Na on Sn's site next to interstitial H in alpha-SnO in P4/nmm (charge 0) was studied in r²SCAN, where its Bader charge of one O atom 1.3 Å from the defect center equals -1.31 e, its Bader charge of one O atom 2.3 Å from the defect center equals -1.32 e, its Bader charge of one Sn atom 2.9 Å from the defect center equals 1.32 e, its Bader charge of one O atom 2.9 Å from the defect center equals -1.32 e, its Bader charge of one Sn atom 3.2 Å from the defect center equals 1.33 e and its Bader charge of one O atom 3.2 Å from the defect center equals -1.33 e.